Simulation summary

Calculations on PtS (space group P42/m) (-1.5% uniaxial strain along [110]) with DFT-r2SCAN (remark: without LO-TO splitting) yield a top optical phonon of 444 cm-1.